{"compound": "S_W substitutional defect at the coincidence-site interface of tetragonal-phase WSi₂(110) and N-terminated TiN(111)", "system": "most energetically favourable site, 1 impurity atom per 0.71 nm², cell matching 4:9, misorientation 0.2°, strain on TiN 1.2%/0.4%", "method": "r2SCAN", "remark": "an idealized interface, with no sites tried inside the TiN", "closest S-Si separation at the solute atom [Å]": 2.16, "closest S-W separation at the solute atom [Å]": 2.48, "closest S-N separation at the solute atom [Å]": 2.56, "net Bader charge of the S solute [e]": -1.28, "V_Voronoi of the S solute [Å3]": 15.9}
{"compound": "S substituting for Si at the metastable form of the coincidence interface of C54 TiSi2(001) with N-terminated wurtzite AlN(000-1)", "system": "most stable site, one solute atom per 0.79 nm², matched at 4:9 surface cells, rotated by 0.1°, AlN strained by 2.5% and 1.9%, with a the shortest axis and c the longest", "method": "r2SCAN", "remark": "an idealized interface, with no sites tried inside the AlN; the clean interface may be only metastable", "closest S-Si separation at the solute atom [Å]": 2.24, "closest S-Ti separation at the solute atom [Å]": 2.37, "closest S-Al separation at the solute atom [Å]": 2.80, "closest S-N separation at the solute atom [Å]": 2.94, "net Bader charge of the S solute [e]": -1.31, "V_Voronoi of the S solute [Å3]": 16.5}